Calculated properties

| formula | space group | case | functional | remark | result |
|---|---|---|---|---|---|
| Ca3SSe2 | P-3m1 | - | r2SCANh | - | calculated direct gap E_g,dir 4.032 eV |
| BaB2PbO6 | R-3, #148 | (10-10) biaxial strain, ε = +2% | DFT (r2SCAN) | - | static dielectric constant 12.6 |
| SrMoF6 | I4/m, #87 | uniaxial [110] strain of +2% | MACE-MPA-0 (machine-learned potential) | without LO-TO splitting | highest optical phonon frequency at Γ 579 1/cm |
| ZrNi6Al | P4/mmm, #123 | P = 8 GPa | DFT (r2SCAN) | - | a 3.617 Å; c-axis lattice parameter 6.984 Å; theoretical density 8.547 g/cm3; nearest-neighbor distance averaged over all atoms 2.469 Å; distance from aluminum to the closest atom in its first coordination shell 2.439 Å; d_max from Al to its first coordination shell 2.558 Å |
| CoNiAgCu | Pmm2, #25 | - | PET-OMat-S (machine-learned potential) | - | lowest optical-branch frequency at the BZ center (negative for an imaginary mode) 92.89 1/cm |
| rutile ruthenia | - | [100]–[001] shear strain: +2.25% | PET-OMat-S (machine-learned potential) | - | elastic strain energy 1.944 meV/atom; shear stress τ 2.596 GPa |
| Sr4BiMoH4 | Cmmm, #65 | - | DFT (r2SCAN) | - | ΔE_f -0.32 eV per atom |
| HfTiNbN3 | I4mm, #107 | P = 1.5 GPa | hybrid DFT (HSE06) | - | volume per atom 10.6 Å³ per atom |
| Sr4ZnIn | P4/mmm, #123 | uniaxial [001] strain of +2.4% | mBEEF | - | electronic DOS in a window of about ±0.2 eV centered on the Fermi energy 0.810 states/eV per atom |
| LiBiW2O8 | I-4, #82 | - | DFT (PBEsol) | doubtful: two programs disagree under PBEsol | hole eff. mass (directional harmonic avg.) 1.581 mₑ |
| AgAuAl2S4 | I-4 | - | DFT (PBEsol) | - | ΔE_f -0.69 eV per atom |
| Os4Al3Si | P4/mmm, #123 | - | DFT (r2SCAN) | - | ΔE_f -0.46 eV per atom |